Relaxed structures from a DFT study of a Ga dangling bond (backed by two Sb and one O) near the interface of Al2O3 on Ga-terminated GaSb(001)

They can include metastable forms and reference structures, such as a clean host or a free molecule. Learned potentials proposed many of the starting structures, and made any amorphous part.

A periodic cell (Al124Ga96H3O208Sb80, charge -1), relaxed in HSE06:
511
Lattice="12.2634 12.2634 0 -12.2634 12.2634 0 -0.6517 0.1208 28.6474" pbc="T T T"
Ga 0.961 2.998 0.023
O -3.145 8.478 0.012
Ga 0.957 15.262 0.03
O -3.148 20.738 0.016
Ga 2.757 6.541 0.325
Ga -6.329 15.029 0.346
Ga 2.755 18.804 0.33
Ga 0.245 8.509 0.353
Ga -4.952 9.138 0.381
Ga 7.309 9.138 0.388
Ga 5.937 15.029 0.351
Ga 0.244 20.771 0.359
Ga -3.775 6.59 0.497
Ga -3.778 18.852 0.5
H -5.083 7.556 1.086
H 7.18 7.555 1.093
Sb -1.527 1.864 1.4
Sb -1.53 14.128 1.396
Sb -7.71 7.948 1.67
Sb 4.555 7.948 1.667
Sb 1.379 10.553 1.754
Sb -4.284 11.117 1.818
Sb 7.987 11.119 1.817
Sb -8.033 13.628 1.752
Sb 4.233 13.626 1.752
Sb -4.839 16.727 1.815
Sb 7.427 16.728 1.816
Sb 1.377 22.817 1.757
Sb 1.63 4.687 1.889
Sb -1.596 7.369 1.913
Sb 1.63 16.951 1.895
Sb -1.598 19.633 1.917
Ga -0.308 12.212 3.047
Ga 11.955 12.213 3.053
Ga -3.098 3.051 3.244
Ga 5.788 6.143 3.212
Ga -6.272 12.134 3.219
Ga 5.998 12.134 3.219
Ga -3.101 15.313 3.244
Ga 5.788 18.404 3.21
Ga -3.12 9.189 3.29
Ga -3.118 21.455 3.294
Ga 2.991 9.148 3.364
Ga -9.247 15.274 3.422
Ga 3.023 15.275 3.418
Ga 2.988 21.411 3.366
Ga -0.097 5.959 3.485
Ga -0.097 18.225 3.489
Sb 1.298 1.453 4.727
Sb -4.754 7.599 4.728
Sb 1.302 13.719 4.718
Sb 7.555 13.749 4.719
Sb -4.714 13.751 4.717
Sb -4.754 19.868 4.732
Sb -1.631 10.725 4.825
Sb -1.631 22.99 4.834
Sb 1.458 7.605 4.867
Sb -7.776 10.696 4.874
Sb 4.494 10.695 4.872
Sb -7.763 16.846 4.907
Sb 4.506 16.842 4.907
Sb 1.456 19.871 4.872
Sb -1.67 4.483 4.952
Sb -1.674 16.749 4.951
Ga -3.229 6.134 6.343
Ga -0.069 9.194 6.322
Ga -9.354 12.246 6.319
Ga -3.211 12.246 6.317
Ga 2.912 12.248 6.308
Ga 9.058 12.253 6.33
Ga -6.17 15.284 6.316
Ga 6.104 15.285 6.318
Ga -3.232 18.4 6.347
Ga -0.066 21.464 6.331
Ga -0.117 2.95 6.441
Ga 2.947 6.083 6.431
Ga -6.227 9.117 6.367
Ga 6.038 9.12 6.376
Ga -0.116 15.211 6.429
Ga 2.95 18.343 6.425
Sb -1.616 7.659 7.818
Sb -7.776 13.792 7.811
Sb 4.494 13.79 7.807
Sb -1.617 19.929 7.823
Sb 1.419 4.546 7.938
Sb -10.838 10.699 7.903
Sb -4.699 10.7 7.874
Sb 1.428 10.7 7.883
Sb 7.567 10.707 7.886
Sb -1.693 13.719 7.94
Sb -4.708 16.816 7.889
Sb 1.414 16.812 7.931
Sb 7.571 16.806 7.895
Sb 4.486 19.857 7.944
Sb 4.486 7.599 7.95
Sb 10.573 13.721 7.962
Ga -0.131 6.135 9.418
Ga 2.897 9.134 9.439
Ga -3.102 9.188 9.365
Ga -0.109 12.205 9.435
Ga -6.258 12.262 9.365
Ga 6.013 12.277 9.377
Ga -9.253 15.287 9.429
Ga 3.003 15.281 9.41
Ga 6.006 18.269 9.444
Ga -0.13 18.404 9.418
Ga 2.906 21.387 9.446
Ga -3.095 21.461 9.378
Ga -3.178 3.062 9.496
Ga -12.353 12.226 9.465
Ga -3.196 15.312 9.462
Ga -6.273 18.264 9.459
Sb -4.599 7.554 10.788
Sb -7.818 10.726 10.839
Sb 4.443 10.74 10.837
Sb -4.607 19.832 10.786
Sb -10.803 13.786 10.947
Sb 1.436 13.779 10.912
Sb -1.647 16.88 10.948
Sb -1.604 4.604 10.984
Sb 1.367 7.624 11.048
Sb -1.606 10.68 10.999
Sb -4.777 13.812 10.987
Sb 7.491 13.817 11.022
Sb 4.5 16.733 11.049
Sb -1.599 22.955 11.016
Sb -7.764 16.738 11.072
Sb 1.363 19.883 11.069
Ga -6.165 9.143 12.102
Ga 6.094 9.158 12.109
Ga 2.956 12.247 12.437
Ga -3.154 12.293 12.419
Ga -0.058 15.375 12.425
Ga 0.05 3.171 12.502
Ga 2.873 5.993 12.55
Ga -3.168 6.122 12.499
Ga -9.229 12.286 12.465
Ga 9.146 12.322 12.459
Ga 2.922 18.263 12.537
Ga -3.192 18.386 12.499
Ga -0.157 9.167 12.66
Ga -0.125 21.47 12.687
Ga -6.307 15.172 12.755
Ga 5.969 15.237 12.76
Sb 4.7 7.585 13.636
Sb -7.554 7.585 13.662
Sb -4.787 10.667 13.697
Sb 7.473 10.693 13.701
Sb -1.615 13.877 13.932
Sb -1.549 1.634 13.953
Sb -4.624 4.631 14.137
Sb -10.781 10.846 14.088
Sb 1.454 10.8 14.069
Sb -4.647 16.887 14.117
Sb -1.823 7.675 14.215
Sb 4.302 13.63 14.226
Sb 1.406 16.74 14.176
Sb -1.837 19.965 14.193
Sb 1.567 4.44 14.281
Sb -7.973 13.7 14.277
Ga -8.829 9.334 15.077
Ga 3.435 9.321 15.069
Ga -6.547 11.707 15.341
Ga 5.723 11.678 15.389
Ga -0.331 5.877 15.48
Ga -3.783 9.069 15.486
Ga 8.462 9.076 15.49
Ga 0.06 12.615 15.508
Ga -0.414 18.184 15.527
Ga -2.761 3.342 15.582
Ga -5.973 6.462 15.568
Ga -12.189 12.628 15.586
Ga -2.792 15.619 15.571
Ga -5.984 18.729 15.55
Ga 2.43 14.782 15.839
O 2.398 7.933 16.022
O 2.39 20.191 16.022
O -7.41 10.124 16.078
O 4.837 10.123 16.093
O -5.312 8.19 16.244
O 6.937 8.195 16.238
O -1.46 4.585 16.309
O 4.447 5.652 16.312
O -6.246 15.225 16.322
O 5.973 15.194 16.337
O -1.487 16.852 16.326
O 4.42 17.897 16.315
O -0.342 9.464 16.394
O -0.351 21.723 16.398
O -5.278 12.358 16.596
O 6.977 12.359 16.622
O 1.149 13.644 16.576
Ga -9.634 14.701 16.612
Al 0.878 8.355 16.836
O -11.156 13.567 16.771
Al 0.878 20.625 16.839
O -3.224 10.291 16.905
O 9.022 10.273 16.919
Al 3.405 6.84 17.018
O -3.494 14.599 16.965
O 8.762 14.609 16.978
H 3.181 15.463 17
Al 3.402 19.106 17.018
O -0.939 12.188 17.078
O 11.259 12.176 17.109
Al -5.2 14.076 17.09
Al 7.062 14.081 17.101
Al -6.841 16.625 17.103
Al 5.391 16.609 17.104
O 0.354 6.707 17.169
Al -1.47 10.514 17.171
O 0.337 18.975 17.174
Al -1.486 22.759 17.184
O -5.571 5.551 17.313
O -5.54 17.829 17.298
Al -6.48 9.014 17.38
Al 5.784 9.005 17.392
O -8.011 8.199 17.839
O 4.252 8.197 17.846
O -1.019 2.499 17.919
Al -0.768 4.189 17.887
Al -4.427 11.27 17.878
Al 7.843 11.257 17.911
O -1.001 14.752 17.881
Al -0.773 16.448 17.895
O -6.048 10.54 18.257
O 6.211 10.539 18.26
Al 0.102 13.289 18.346
Al 0.079 1.001 18.39
O 1.58 8.955 18.379
O 1.578 21.206 18.389
O 0.945 4.297 18.473
O -3.2 6.896 18.529
Al -2.541 14 18.473
Al 9.719 13.994 18.485
O 0.937 16.571 18.478
O -3.189 19.187 18.524
O 2.739 6.237 18.578
Al -4.82 6.429 18.621
O 4.577 16.135 18.645
O -7.659 16.17 18.638
O 2.735 18.506 18.584
Al -4.805 18.704 18.612
O -3.748 12.63 18.733
O 8.513 12.628 18.749
O -5.881 14.095 18.733
O 1.12 11.757 18.823
O 6.417 14.121 18.756
Al 0.797 6.09 18.85
O -5.719 7.956 18.883
O 6.55 7.963 18.882
O -1.134 10.156 18.877
O -11.17 11.737 18.888
O -8.23 12.713 18.916
O 4.057 12.751 18.901
Al 0.783 18.353 18.86
O -1.143 22.382 18.886
O -1.027 5.467 19.07
Al 3.183 8.733 19.129
Al -7.563 14.393 19.103
O -1.046 17.723 19.077
Al 3.185 20.978 19.136
Al 0.594 10.171 19.191
Al 4.755 14.395 19.172
Al 0.583 22.407 19.213
O -10.763 14.027 19.449
O 1.514 14.036 19.395
Al -7.128 11.315 19.486
Al 5.139 11.326 19.482
Al 3.686 5.071 19.567
Al 3.679 17.329 19.567
O -3.92 10.097 19.678
O 8.336 10.107 19.679
O -8.689 10.351 19.685
O 3.572 10.377 19.665
Al -9.821 12.51 19.724
Al 2.458 12.522 19.689
O -3.467 14.98 19.663
O 8.817 14.97 19.7
O -1.291 1.054 19.772
Al -2.074 6.647 19.763
O -1.281 13.337 19.752
Al -2.083 18.914 19.772
Al 1.147 3.374 19.967
Al 1.155 15.633 19.959
O -4.881 5.413 20.125
Al -2.287 9.904 20.14
Al -4.673 13.575 20.08
Al 7.603 13.571 20.104
O -4.867 17.689 20.118
Al -5.234 9.021 20.163
Al 7.023 9.025 20.169
Al -2.296 22.164 20.153
O 0.766 6.998 20.331
O 0.747 19.254 20.342
O 2.593 4.198 20.635
O -2.07 8.248 20.587
O 2.595 16.455 20.64
O -2.096 20.51 20.609
O 4.741 5.963 20.684
O -6.181 12.455 20.678
O 6.087 12.457 20.677
O 4.736 18.214 20.686
O 0.818 9.747 20.846
O -6.491 10.063 20.775
O 5.761 10.067 20.775
O -8.093 14.471 20.808
O 4.177 14.468 20.846
O 3.254 8.276 20.908
Al -4.229 16.147 20.939
O 3.245 20.519 20.914
O 0.808 21.984 20.866
Al -4.229 3.887 20.957
O -0.069 3.57 21.207
O -0.059 15.833 21.202
Al -1.985 1.819 21.258
Al -1.975 14.074 21.25
O -5.383 14.857 21.251
O 6.878 14.86 21.265
O -9.62 11.798 21.414
O 2.644 11.815 21.391
O -3.427 12.968 21.439
Al -5.816 6.141 21.541
O 8.829 12.969 21.46
Al -5.812 18.406 21.535
O -1.889 6.077 21.557
Al -8.921 10.107 21.582
Al 3.343 10.123 21.572
O -1.895 18.337 21.562
O -5.118 7.894 21.659
O 7.142 7.9 21.659
Al 1.316 7.994 21.651
O -1.755 10.611 21.732
Al 1.309 20.247 21.662
O -1.76 22.871 21.743
O -2.703 15.721 21.82
O -2.711 3.466 21.853
Al 3.829 6.877 21.895
Al -6.76 14.07 21.901
Al 5.508 14.089 21.943
Al 3.821 19.126 21.899
Al -1.338 4.499 21.988
Al -9.214 15.381 22.034
Al -1.334 16.758 21.974
Al -6.089 11.28 22.07
Al 6.172 11.285 22.071
Al 3.047 15.389 22.05
Al -1.743 7.7 22.206
O -10.493 14.126 22.233
O 1.768 14.134 22.22
Al -1.751 19.955 22.22
Al -0.068 10.196 22.295
Al -0.076 22.449 22.311
O -4.97 4.889 22.478
Al -3.063 11.624 22.456
Al 9.198 11.623 22.469
O -4.965 17.151 22.468
O -4.489 10.531 22.581
O 7.769 10.531 22.583
O -0.903 1.598 22.712
O 2.291 6.66 22.701
O -0.218 8.402 22.698
O -0.898 13.86 22.704
O 2.283 18.911 22.706
O -0.227 20.655 22.716
O 2.16 9.366 22.83
O 4.635 10.631 22.849
Al -10.293 12.541 22.849
Al 1.974 12.549 22.833
O 2.162 21.614 22.84
O -7.623 10.617 22.852
O 5.176 6.576 23.001
O 5.17 18.83 23.003
Al 0.446 2.865 23.055
Al -4.576 8.811 23.126
Al 7.682 8.811 23.131
O -6.135 12.878 23.111
O 6.132 12.881 23.124
O -7.773 15.073 23.131
Al 0.444 15.131 23.054
O 4.491 15.092 23.156
O 1.972 3.969 23.262
O -11.766 11.58 23.294
O 0.503 11.588 23.284
O 1.969 16.23 23.276
O -2.976 8.01 23.451
O -2.987 20.268 23.46
O -0.652 4.299 23.572
O -0.659 16.561 23.564
O 9.864 12.15 23.974
O -2.397 12.153 23.962
Al -4.476 16.683 24.048
Al -4.471 4.421 24.054
Al 2.075 5.505 24.088
O -8.988 12.725 24.087
O 3.276 12.736 24.078
Al 2.072 17.768 24.102
Al -0.674 0.491 24.161
Al -0.672 12.755 24.155
Al -8.028 11.258 24.424
Al 4.233 11.268 24.424
Al 1.933 9.123 24.539
Al 1.935 21.377 24.548
O -3.104 5.339 24.613
Al 5.08 5.912 24.618
Al -5.338 13.543 24.564
Al 6.929 13.545 24.579
Al -8.274 14.297 24.614
Al 3.985 14.303 24.63
O -4.222 14.986 24.589
O 8.044 14.987 24.6
O -3.107 17.597 24.615
Al 5.079 18.169 24.623
O -5.354 9.018 24.678
O 6.906 9.022 24.683
O 0.514 1.809 24.756
O 0.512 14.076 24.753
Al -2.773 7.008 24.95
Al -2.781 19.266 24.957
O 3.572 5.15 25.052
O -5.824 17.184 25.144
O 6.442 17.18 25.149
O 3.57 17.409 25.062
Al -0.909 4.974 25.18
O -9.274 10.325 25.199
O 2.986 10.335 25.194
O -4.64 12.11 25.201
O 7.624 12.111 25.214
Al -0.918 17.234 25.174
O 0.816 5.606 25.306
O 2.315 7.588 25.314
O 0.807 17.864 25.311
O 2.313 19.84 25.32
O 0.389 9.13 25.412
O 0.39 21.388 25.42
O -6.822 13.882 25.525
O 5.44 13.882 25.534
O -1.181 6.781 25.563
O -1.188 19.041 25.567
Al -2.857 12.019 25.721
Al 9.409 12.017 25.733
O -7.12 7.233 25.771
O 5.143 7.237 25.77
Al -5.249 10.476 25.809
Al 7.012 10.477 25.816
O -6.904 11.298 25.793
O 5.356 11.3 25.794
O -0.975 11.825 25.803
O -0.975 24.086 25.812
O -9.262 14.92 25.883
O 2.996 14.917 25.897
Al 0.521 7.299 26.037
Al 0.514 19.556 26.043
Al -3.09 2.963 26.101
Al -3.095 15.225 26.092
O -1.537 3.707 26.198
O -3.64 7.833 26.164
O -1.538 15.963 26.19
O -3.645 20.095 26.17
Al 1.3 2.323 26.264
Al -5.487 7.809 26.303
Al 6.772 7.811 26.309
Al 1.289 14.591 26.267
O -3.499 10.524 26.452
Al -0.14 10.454 26.495
O 8.763 10.522 26.459
Al -0.139 22.714 26.501
Al 3.58 7.494 26.581
Al 3.582 19.752 26.585
Al 3.178 4.369 26.726
O -3.07 13.545 26.689
O 9.198 13.546 26.697
Al 3.177 16.63 26.737
Al -7.092 12.738 26.91
Al 5.171 12.737 26.917
Al -9.247 10.488 26.973
Al 3.013 10.491 26.97
Al -5.708 16.923 26.957
Al 6.557 16.922 26.961
O 1.418 3.843 27.245
Al -2.965 9.089 27.247
O -5.816 9.319 27.161
O 6.443 9.321 27.168
O -4.379 15.761 27.236
O 7.886 15.76 27.244
O -10.925 10.96 27.304
O 1.336 10.963 27.3
O 1.412 16.109 27.253
Al -2.966 21.35 27.253
O -5.287 6.325 27.442
O -7.337 16.261 27.434
O 4.927 16.26 27.439
O -5.292 18.588 27.444
O 3.103 6.037 27.494
O -8.786 8.937 27.485
O 3.476 8.941 27.482
O -1.256 9.467 27.505
O -8.632 12.088 27.536
O 3.628 12.089 27.537
O 3.104 18.298 27.502
O -1.257 21.727 27.509
O -11.398 13.734 27.799
O 0.859 13.735 27.801
O 0.679 7.46 27.876
O 0.675 19.72 27.882
O -6.029 13.559 28.096
O 6.236 13.557 28.1
Ga -4.159 13.963 28.241
Ga 8.105 13.961 28.247
Ga -10.39 12.371 28.644
Ga 1.87 12.372 28.643
